Crystal, Method, Remark, Thermochemical threshold Eth(0 K) [eV]
the gas-phase ion-pair formation e⁻ + RuCl(CO) → RuCl⁻ + CO⁺ + e⁻, CCSD(T)//ωB97X-D3(BJ), not checked against measurements; a ground state's spin is unsure, 14.35